Computed values

When the (Ge_Si + O_i) complex in α-quartz silica (charge -1, spin 1/2, about C1 symmetry, nucleus: O with 2 Si at 1.60 to 1.61 Å, 2.76 Å from the atom with the most spin) is calculated with r²SCAN on HSE06 geometries, the e²qQ/h for ¹⁷O is -5.43 MHz and the integrated spin magnetization in the atom's Voronoi volume is 0.010 electrons.

We ran r²SCAN on HSE06 geometries on the (Sn_Hf + V_O) complex in monoclinic hafnium oxide (space group P21/c, monoclinic) (charge +1, spin 1/2, on the O site with 3 Hf at a mean 2.08 Å, about C1 symmetry, nucleus: O with 3 Hf at 2.06 to 2.09 Å, 3.54 Å from the atom with the most spin) (remark: this charge is never the stable one; the sign means little, as η is near 1) and found that its e²qQ/h for ¹⁷O is 0.90 MHz.